hydroxyl-terminated wurtzite ZnO(0001) with bridging OH at a surface density of 5.6 nm⁻², O atom (in C10H14InO4; bonded to C and In; one of 4 alike) of the adsorbed product of the step O-H* + In(acac)3 → O-In(acac)2* + Hacac, adsorbed at an areal density of 0.92/nm² by r2SCAN ΔSCF on r2SCAN+rVV10 geometries (remark: its lab check passed, but had no case like this; the slab has an unscreened polarization field; the product may have lower forms) => final-state contribution to the O 1s core-level shift relative to the substrate peak 0.98 eV